First-principles data

Formula; System; Theory; Remark; Result
polar orthorhombic (Pca21) ZrO2 with Ba on 3.12% of the cation sites and compensating vacancies on 1.56% of the O sites; (111) film at +1% biaxial strain, one quasi-random Zr31BaO63 cell, uniform polarization reversal with oxygen crossing the cation planes, through Pbcm; HSE06 on r²SCAN+rVV10 geometries; -; computed Eg (at the transition state) 4.95 eV
Al-substituted HfO2 in the monoclinic P21/c structure (6.25% of cation sites, filled layer by layer in adjacent planes normal to the polar phase's c axis) with charge-balancing vacancies on 1.56% of the O sublattice; stress-free, Hf30Al2O63 cell; HSE06 on r²SCAN+rVV10 geometries; not checked against measurements; computed Eg (counting any defect levels) 5.71 eV
antipolar orthorhombic (Pbca) ZrO2 with Sr on 6.25% of the cation sites and compensating vacancies on 3.12% of the O sites, with the dopants filling adjacent cation planes in turn, normal to the polar phase's b axis; stress-free, Zr30Sr2O62 cell; HSE06 on r²SCAN+rVV10 geometries; not checked against measurements; computed Eg (counting any defect levels) 5.15 eV
Hf0.5Zr0.5O2:Ca (Pca2₁, 3.12% cation-site substitution, 1.56% of O sites vacant for charge balance); (111) film at -2% biaxial strain, one quasi-random Zr16Hf15CaO63 cell; DFT-r2SCAN; not checked against measurements; computed Eg (counting any defect levels) 4.09 eV
tetragonal (P42/nmc) ZrO2 with Yb on 6.25% of the cation sites and compensating vacancies on 1.56% of the O sites; stress-free, one quasi-random Zr30Yb2O63 cell; DFT-r2SCAN; "not checked against measurements; 4f levels left out"; computed Eg (counting any defect levels) 4.54 eV
Hf0.5Zr0.5O2:Lu (Pca2₁, 6.25% cation-site substitution, 1.56% of O sites vacant for charge balance); (111) film at -2% biaxial strain, one quasi-random Hf15Zr15Lu2O63 cell; HSE06 on r²SCAN+rVV10 geometries; not checked against measurements; computed Eg (counting any defect levels) 4.90 eV
HfO2:Ca (Pca2₁, 3.12% cation-site substitution, 1.56% of O sites vacant for charge balance); (001) film at -3% biaxial strain, one quasi-random Hf31CaO63 cell; DFT (LDA); not checked against measurements; computed Eg (counting any defect levels) 3.58 eV
La-doped tetragonal (P42/nmc) ZrO2 with La on 12.5% of cation sites and compensating vacancies on 3.12% of O sites; stress-free, one quasi-random Zr28La4O62 cell; DFT-HSE06; "not checked against measurements; the tetragonal cell is distorted, and is tetragonal only on average"; computed Eg (counting any defect levels) 5.43 eV
antipolar orthorhombic (Pbca) HfO2; clamped to the polar phase's (111) plane at -2% biaxial strain, in its own lowest orientation; DFT-r2SCAN; not checked against measurements; computed Eg 4.91 eV
monoclinic (P21/c) HfO2 with Gd on 12.5% of the cation sites, Ti on 6.25% of the cation sites and compensating vacancies on 3.12% of the O sites; stress-free, one quasi-random Hf26Gd4Ti2O62 cell; DFT-HSE06; "not checked against measurements; 4f levels left out"; computed Eg (counting any defect levels) 4.62 eV
N-doped m-Hf0.5Zr0.5O2 (P21/c), 6.25% of anion sites substituted, with 3.12% compensating O vacancies; stress-free, one quasi-random Hf16Zr16O58N4 cell; DFT-HSE06; not checked against measurements; computed Eg (counting any defect levels) 4.49 eV
the 180° domain wall on (21-30) in wurtzite BN; an IDB* with a kink every 2½ cells, whose step moves those kinks, at -2% biaxial strain across the polar axis; r²SCAN+rVV10; "not checked against measurements; small changes of the gap are unreliable"; "computed Eg (of a single domain, on the supercell's k-mesh) 5.57 eV; computed Eg (with the walls, on the supercell's k-mesh) 5.61 eV; upward shift of the valence band top from its single-domain position -0.01 eV; change in conduction band minimum from the single-domain value 0.03 eV"
rutile TiO2 supercell (8 formula units) with 4 Sn substituting for Ti; one quasi-random cell, stress-free, space group Cm; HSE06 on r²SCAN+rVV10 geometries; not checked against measurements; computed Eg 3.58 eV
cation–anion codoped Pca2₁ ZrO2 (Gd on 3.12% of cation sites, F on 1.56% of anion sites); stress-free, one quasi-random Zr31GdO63F cell, lowest unconstrained path found for polarization reversal in 32 formula units; HSE06 on r²SCAN+rVV10 geometries; 4f levels left out; computed Eg (at the transition state) 5.80 eV
antipolar orthorhombic (Pbca) HfO2 with La on 12.5% of the cation sites and Mo on 6.25% of the cation sites; stress-free, one quasi-random Hf26La4Mo2O64 cell; r²SCAN+rVV10; not checked against measurements; computed Eg (counting any defect levels) 1.98 eV
HfO2, tetragonal, S.G. P42/nmc, cation sites 3.12% Y and 3.12% Ta; stress-free, one quasi-random Hf30YTaO64 cell; HSE06 on r²SCAN+rVV10 geometries; not checked against measurements; computed Eg (counting any defect levels) 5.65 eV
tetragonal (P42/nmc) Hf0.5Zr0.5O2 with Y on 6.25% of the cation sites, Ga on 6.25% of the cation sites and compensating vacancies on 3.12% of the O sites; stress-free, one quasi-random Hf14Zr14Y2Ga2O62 cell; r²SCAN+rVV10; "not checked against measurements; the tetragonal cell is distorted, and is tetragonal only on average"; computed Eg (counting any defect levels) 4.51 eV
monoclinic (P21/c) ZrO2 with Be on 3.12% of the cation sites and compensating vacancies on 1.56% of the O sites; clamped to the polar phase's (001) plane at 0% biaxial strain, in its own lowest orientation, one quasi-random Zr31BeO63 cell; HSE06 on r²SCAN+rVV10 geometries; not checked against measurements; computed Eg (counting any defect levels) 5.14 eV
ZrO2:Sc (Pca2₁, 18.8% cation-site substitution, 4.69% of O sites vacant for charge balance); stress-free, one quasi-random Zr26Sc6O61 cell, uniform polarization reversal through the tetragonal structure; HSE06 on r²SCAN+rVV10 geometries; a more distorted form of the stress-free polar phase is lower; computed Eg (at the transition state) 4.87 eV
wurtzite GaN with 41.7% Sc on the cation sublattice; (0001) film at 0% biaxial strain, one quasi-random Ga28Sc20N48 cell, lowest unconstrained path found for polarization reversal in 48 formula units; HSE06 on r²SCAN+rVV10 geometries; -; computed Eg (at the transition state) 3.50 eV
charge-compensated Gd/Si co-doped polar orthorhombic Hf0.5Zr0.5O2 (Pca2_1) with Gd on 6.25% and Si on 3.12% of cation sites and vacancies on 1.56% of O sites; stress-free, one quasi-random Zr15Hf14Gd2SiO63 cell, lowest unconstrained path found for polarization reversal in 32 formula units; HSE06 on r²SCAN+rVV10 geometries; 4f levels left out; computed Eg (at the transition state) 5.61 eV
Be-Sn co-doped wurtzite GaN with 16.7% Be and 16.7% Sn on the cation sites; stress-free, one quasi-random Ga32Be8Sn8N48 cell; DFT-PBEsol; the same calculation in HSE06 missed its lab check; computed Eg (counting any defect levels) 1.06 eV
layered h-GaN (constrained flat) with 6.25 cat.% Mg and charge-compensating nitrogen vacancies (2.08% of N sites); stress-free, one quasi-random Ga45Mg3N47 cell; HSE06 on r²SCAN+rVV10 geometries; this method missed its lab check; computed Eg (counting any defect levels) 1.59 eV
the 180° domain wall on (10-10) in wurtzite MgS; the zigzag inversion boundary IDB*, at -3% biaxial strain across the polar axis; r²SCAN+rVV10; "not checked against measurements; small changes of the gap are unreliable"; "computed Eg (of a single domain, on the supercell's k-mesh) 4.21 eV; computed Eg (with the walls, on the supercell's k-mesh) 4.26 eV; upward shift of the valence band top from its single-domain position -0.01 eV; change in conduction band minimum from the single-domain value 0.03 eV"